First-principles data

ordered Cs0.8K0.2Au (space group P4/mmm, no. 123); WC; hole mass (harmonic mean over directions) 0.123 m_e; shear modulus (Hill average) 9.78 GPa; elastic constant C11 21.70 GPa; elastic constant C33 26.56 GPa; Poisson's ratio (Hill average) 0.259
LaBi3In4O12 (space group Pm); r2SCAN-L (remark: doubtful); hole mass (harmonic mean over directions) 4.159 m_e
ordered Al0.2Ga0.8P0.4As0.6 (space group Cm, no. 8); r2SCAN+D3(BJ); hole mass (harmonic mean over directions) 0.208 m_e
Rb2CdF4 (space group I4/mmm, no. 139); TASK; hole mass (harmonic mean over directions) 1.058 m_e
Ir2BiAsS2 (space group P21, no. 4); MGGAC; hole mass (harmonic mean over directions) 0.499 m_e
GaAlS3 (space group Pnma, no. 62); DFT-PBEsol; hole mass (harmonic mean over directions) 1.314 m_e; shear modulus (Hill average) 24.21 GPa; Young's modulus (Hill average) 61.09 GPa; Poisson's ratio (Hill average) 0.262; longitudinal speed of sound in a polycrystal 4.905 km/s
RbLiCd3O4 (space group Cm); DFT-PBEsol; hole mass (harmonic mean over directions) 0.734 m_e; shear modulus (Hill average) 26.31 GPa; Young's modulus (Hill average) 70.55 GPa; Poisson's ratio (Hill average) 0.341; longitudinal speed of sound in a polycrystal 4.275 km/s
Zn6SiGe2O12 (space group P1); DFT (r2SCAN); hole mass (harmonic mean over directions) 3.330 m_e; highest zone-centre vibration of the computed cell 930.5 cm⁻¹; energy of mixing from Zn2SiO4 and Zn2GeO4 in the R-3 structure 2.970 meV/atom
ordered PbSnSeS0.5Te0.5 (space group Amm2, no. 38); r2SCAN+rVV10+SOC; hole mass (harmonic mean over directions) 0.155 m_e
ZnPS3 (space group P-1, no. 2), free-standing 2D crystal, 1-layer; DFT (LDA) (remark: doubtful); hole mass (harmonic mean over directions) 0.843 m_e
ordered AlP0.6Sb0.4 (space group Imm2, no. 44); OFR2; hole mass (harmonic mean over directions) 0.344 m_e
CsBiSSe (space group R3m, no. 160); DFT (r2SCAN) (remark: doubtful); hole mass (harmonic mean over directions) 0.762 m_e